Calculations on V_{Al}-N_{O} in theta-Al2O3 (in its lowest form at each charge) with HSE06 (remark: not checked against measurements) yield a (+1/0) level relative to the valence band maximum of 2.45 eV, a pressure derivative of the (+1/0) level position above the valence-band maximum of 5 meV/GPa and a rate of change with pressure of EC − ET for the (+1/0) level of 40 meV/GPa.